C₂₂H₂₄Se₄ in No. 2, at the lattice parameters of C₂₂H₂₄S₄; HSE06+D3(BJ) (remark: doubtful); effective mass of electrons 5.99 m₀
S in No. 58, pressure: 3 GPa; HSEsol; calculated direct gap Eg,dir 2.891 eV
Co₂Mo₃Nb₄ in No. 164; DFT (LDA); magnetic moment 0.17 μB/atom
Sc₂Se₂SnTe₂ in No. 5, C2 atomic arrangement; DFT-PBEsol; V/N 27.4 Å³ per atom
Ru₈W in No. 139; MACE-MPA-0 (machine-learned potential) (remark: without LO-TO splitting); highest optical phonon frequency at Γ 182 1/cm
AlLaPd in No. 187; DFT (r2SCAN); V/N 23.7 Å³ per atom
AgCaSe₂ in No. 123; DFT-PBEsol; V/N 22.7 Å³ per atom
C₃Ga₅N in No. 186, at the lattice parameters of Al₅C₃N; DFT-PBEsol; C33 410.7 GPa; C44 96.67 GPa; Poisson's ratio νH in the Hill approximation 0.271; vL (polycrystal) 7.411 km s⁻¹; polycrystalline transverse sound velocity 4.155 km s⁻¹; Debye temperature (elastic) 613.2 K
HfPb₂Pd₉ in No. 164; PET-OMat-S (machine-learned potential) (remark: without LO-TO splitting); highest optical phonon frequency at Γ 178 1/cm
AsIn₃N₂ in No. 119; PET-OMAD-S (machine-learned potential); C44 40.34 GPa; Poisson's ratio νH in the Hill approximation 0.361; empirical-model Hv 4.422 GPa; vL (polycrystal) 4.556 km s⁻¹; polycrystalline transverse sound velocity 2.127 km s⁻¹; Debye temperature (elastic) 266.6 K
AgAl₃Ti₂ in No. 194; DFT-PBEsol; formation energy -0.31 eV per atom
Cd₂PbS₃ in No. 139; SevenNet-l3i5 (machine-learned potential); C44 11.83 GPa; Poisson's ratio νH in the Hill approximation 0.345; vL (polycrystal) 3.821 km s⁻¹; polycrystalline transverse sound velocity 1.860 km s⁻¹; Debye temperature (elastic) 218.7 K